Simulation summary

1. beta-Si3N4 [P63/m], Er on Si's site, charge -1, no free-carrier scattering, 1e20 defects/cm³: PBEsol (partly with r2SCAN force constants) + T-matrix and Boltzmann transport (remark: the same calculation in r2SCAN missed its lab check on dopants that give free carriers; the defect's scattering is probably a little low; this method makes the pure crystal's conductivity far too high) mean defect scattering rate of 2 THz phonons 170 ns⁻¹, mean defect scattering rate of 3 THz phonons 550 ns⁻¹, mean defect scattering rate of 4 THz phonons 200 ns⁻¹, mean defect scattering rate of 6 THz phonons 200 ns⁻¹, mean defect scattering rate of 8 THz phonons 190 ns⁻¹, mean defect scattering rate of 12 THz phonons 150 ns⁻¹
2. monoclinic gallium(III) oxide, O-site F, O site, CN = 3, incl. 2 Ga_oct, q = +1, N_def = 1×10^20 cm^-3, free-carrier scattering omitted: PBEsol (partly with r2SCAN force constants) + T-matrix and Boltzmann transport (remark: the same calculation in r2SCAN missed its lab check on dopants that give free carriers; the defect's scattering is probably a little low; the longest shear waves are probably too slow) mean defect scattering rate of 1 THz phonons 0.10 ns⁻¹
3. magnesium oxide (MgO), O-site As, defect density 1e20 cm-3, +1 charge state, 2 unpaired spins, electron-phonon scattering not included: PBEsol (partly with r2SCAN force constants) + T-matrix and Boltzmann transport (remark: the same calculation in r2SCAN missed its lab check on dopants that give free carriers; the defect's scattering is probably a little low; leaves out scattering by the defect's spin or reorientation) mean defect scattering rate of 2 THz phonons 1.9 ns⁻¹, mean defect scattering rate of 3 THz phonons 15 ns⁻¹, mean defect scattering rate of 4 THz phonons 170 ns⁻¹, mean defect scattering rate of 6 THz phonons 210 ns⁻¹, mean defect scattering rate of 8 THz phonons 200 ns⁻¹, mean defect scattering rate of 12 THz phonons 270 ns⁻¹
4. baddeleyite (zirconium dioxide), Zr-site In, -1 charge state, 1 × 10²⁰ defects per cm³, excluding phonon scattering by free carriers: HSE06 (partly with r2SCAN force constants) + T-matrix and Boltzmann transport (remark: the same calculation in r2SCAN missed its lab check on dopants that give free carriers; the defect's scattering is probably a little low; the host's anharmonic force constants fit less well than usual) mean defect scattering rate of 1.5 THz phonons 0.80 ns⁻¹, mean defect scattering rate of 2 THz phonons 2.7 ns⁻¹, mean defect scattering rate of 3 THz phonons 23 ns⁻¹, mean defect scattering rate of 4 THz phonons 53 ns⁻¹, mean defect scattering rate of 6 THz phonons 47 ns⁻¹, mean defect scattering rate of 8 THz phonons 62 ns⁻¹
5. bixbyite indium(III) oxide, Fe interstitial, defect density 1e20 cm-3, +3 charge state, 5 unpaired spins, electron-phonon scattering not included: HSE06 (partly with r2SCAN force constants) + T-matrix and Boltzmann transport (remark: the same calculation in r2SCAN missed its lab check on dopants that give free carriers; the defect's scattering is probably a little low; leaves out scattering by the defect's spin or reorientation) mean defect scattering rate of 0.5 THz phonons 0.52 ns⁻¹, mean defect scattering rate of 1 THz phonons 23 ns⁻¹, mean defect scattering rate of 1.5 THz phonons 300 ns⁻¹, mean defect scattering rate of 2 THz phonons 100 ns⁻¹, mean defect scattering rate of 3 THz phonons 180 ns⁻¹, mean defect scattering rate of 4 THz phonons 160 ns⁻¹
6. zinc-blende InP [F-43m], H on P's site, neutral, H relaxed off the site, like an interstitial beside a vacancy, 1e20 defects/cm³: HSE06 (partly with r2SCAN force constants) + T-matrix and Boltzmann transport (remark: the same calculation in r2SCAN missed its lab check) mean defect scattering rate of 0.5 THz phonons 0.15 ns⁻¹, mean defect scattering rate of 1 THz phonons 4.3 ns⁻¹, mean defect scattering rate of 1.5 THz phonons 85 ns⁻¹, mean defect scattering rate of 2 THz phonons 59 ns⁻¹, mean defect scattering rate of 3 THz phonons 66 ns⁻¹
7. germanium (Ge), As interstitial, -1 charge state, 1 × 10²⁰ defects per cm³, excluding phonon scattering by free carriers: HSE06 (partly with r2SCAN force constants) + T-matrix and Boltzmann transport (remark: the same calculation in r2SCAN missed its lab check on dopants that give free carriers; from a small supercell, whose images affect the defect strongly) mean defect scattering rate of 0.5 THz phonons 0.10 ns⁻¹, mean defect scattering rate of 1 THz phonons 3.0 ns⁻¹, mean defect scattering rate of 1.5 THz phonons 56 ns⁻¹, mean defect scattering rate of 2 THz phonons 120 ns⁻¹, mean defect scattering rate of 3 THz phonons 90 ns⁻¹, mean defect scattering rate of 4 THz phonons 44 ns⁻¹
8. 4H-SiC [P63mc], Co on Si's site, 4H polytype, hexagonal (h) Si site, charge +1, no free-carrier scattering, 1e20 defects/cm³: r2SCAN + T-matrix and Boltzmann transport (remark: this method missed its lab check on dopants that give free carriers; the defect's scattering is probably a little low) mean defect scattering rate of 2 THz phonons 0.15 ns⁻¹, mean defect scattering rate of 3 THz phonons 0.92 ns⁻¹, mean defect scattering rate of 4 THz phonons 4.0 ns⁻¹, mean defect scattering rate of 6 THz phonons 110 ns⁻¹, mean defect scattering rate of 8 THz phonons 120 ns⁻¹, mean defect scattering rate of 12 THz phonons 82 ns⁻¹
9. monoclinic hafnia [P21/c, #14], H interstitial, +1 charge state, 1 × 10²⁰ defects per cm³, excluding phonon scattering by free carriers: PBEsol (partly with r2SCAN force constants) + T-matrix and Boltzmann transport (remark: the same calculation in r2SCAN missed its lab check on dopants that give free carriers; the defect's scattering is probably a little low; the host's anharmonic force constants fit less well than usual) mean defect scattering rate of 1.5 THz phonons 0.44 ns⁻¹, mean defect scattering rate of 2 THz phonons 1.6 ns⁻¹, mean defect scattering rate of 3 THz phonons 9.5 ns⁻¹, mean defect scattering rate of 4 THz phonons 23 ns⁻¹, mean defect scattering rate of 6 THz phonons 41 ns⁻¹, mean defect scattering rate of 8 THz phonons 54 ns⁻¹
10. indium nitride (InN), vacancy on N's site, +3 charge state, 1 × 10²⁰ defects per cm³, excluding phonon scattering by free carriers: HSE06 (partly with r2SCAN force constants) + T-matrix and Boltzmann transport (remark: the same calculation in r2SCAN missed its lab check on dopants that give free carriers; the defect's scattering is probably a little low; a lower structure may have been missed; this charge state may not be the stable one) mean defect scattering rate of 0.5 THz phonons 0.081 ns⁻¹, mean defect scattering rate of 1 THz phonons 1.5 ns⁻¹, mean defect scattering rate of 1.5 THz phonons 11 ns⁻¹, mean defect scattering rate of 2 THz phonons 95 ns⁻¹, mean defect scattering rate of 3 THz phonons 99 ns⁻¹, mean defect scattering rate of 4 THz phonons 76 ns⁻¹
11. cubic boron phosphide, B-site In, neutral, defect concentration 1 × 10²⁰ cm⁻³: r2SCAN + T-matrix and Boltzmann transport (remark: this method missed its lab check) mean defect scattering rate of 1.5 THz phonons 0.62 ns⁻¹, mean defect scattering rate of 2 THz phonons 2.9 ns⁻¹, mean defect scattering rate of 3 THz phonons 120 ns⁻¹, mean defect scattering rate of 4 THz phonons 250 ns⁻¹, mean defect scattering rate of 6 THz phonons 60 ns⁻¹, mean defect scattering rate of 8 THz phonons 120 ns⁻¹
12. silicon (Si), substitutional H impurity, 1E20 defects/cm3 of charge +1, H shifted off its lattice site (interstitial-like, adjacent vacancy), phonon scattering by carriers not included: r2SCAN + T-matrix and Boltzmann transport (remark: this method missed its lab check on dopants that give free carriers; rough, as an atom is too loosely held to be harmonic) mean defect scattering rate of 1 THz phonons 2.1 ns⁻¹, mean defect scattering rate of 1.5 THz phonons 28 ns⁻¹, mean defect scattering rate of 2 THz phonons 620 ns⁻¹, mean defect scattering rate of 3 THz phonons 140 ns⁻¹, mean defect scattering rate of 4 THz phonons 130 ns⁻¹, mean defect scattering rate of 6 THz phonons 140 ns⁻¹
13. indium gallium zinc oxide (ZnInGaO4) [R3m, #160], In-site Co, ordered structure, neutral charge state, defect concentration 1×10²⁰ cm⁻³: r2SCAN + T-matrix and Boltzmann transport (remark: this method missed its lab check; the real, disordered material conducts heat much less well) mean defect scattering rate of 0.5 THz phonons 0.0085 ns⁻¹, mean defect scattering rate of 1 THz phonons 0.14 ns⁻¹, mean defect scattering rate of 1.5 THz phonons 0.72 ns⁻¹, mean defect scattering rate of 2 THz phonons 1.9 ns⁻¹, mean defect scattering rate of 3 THz phonons 28 ns⁻¹, mean defect scattering rate of 4 THz phonons 34 ns⁻¹
14. α-Al2O3 [R-3c], Sn on Al's site, charge +1, no free-carrier scattering, 1e20 defects/cm³: HSE06 (partly with r2SCAN force constants) + T-matrix and Boltzmann transport (remark: the same calculation in r2SCAN missed its lab check on dopants that give free carriers; the defect's scattering is probably a little low) mean defect scattering rate of 2 THz phonons 1.2 ns⁻¹, mean defect scattering rate of 3 THz phonons 10 ns⁻¹, mean defect scattering rate of 4 THz phonons 83 ns⁻¹, mean defect scattering rate of 6 THz phonons 170 ns⁻¹, mean defect scattering rate of 8 THz phonons 100 ns⁻¹, mean defect scattering rate of 12 THz phonons 120 ns⁻¹
15. indium arsenide (InAs), As-site Cl, +2 charge state, 1 × 10²⁰ defects per cm³, excluding phonon scattering by free carriers: r2SCAN + T-matrix and Boltzmann transport (remark: this method missed its lab check on dopants that give free carriers; the defect's scattering is probably a little low; the host's gap nearly or wholly closes in this functional) mean defect scattering rate of 0.5 THz phonons 0.32 ns⁻¹, mean defect scattering rate of 1 THz phonons 14 ns⁻¹, mean defect scattering rate of 1.5 THz phonons 52 ns⁻¹, mean defect scattering rate of 2 THz phonons 43 ns⁻¹
16. boron nitride (BN) [F-43m, #216], B-site Fe, neutral defect with 5 unpaired electrons, concentration 1 × 10²⁰ cm⁻³: HSE06 (partly with r2SCAN force constants) + T-matrix and Boltzmann transport (remark: the same calculation in r2SCAN missed its lab check; leaves out scattering by the defect's spin or reorientation) mean defect scattering rate of 3 THz phonons 0.60 ns⁻¹, mean defect scattering rate of 4 THz phonons 2.7 ns⁻¹, mean defect scattering rate of 6 THz phonons 76 ns⁻¹, mean defect scattering rate of 8 THz phonons 430 ns⁻¹, mean defect scattering rate of 12 THz phonons 85 ns⁻¹, mean defect scattering rate of 16 THz phonons 110 ns⁻¹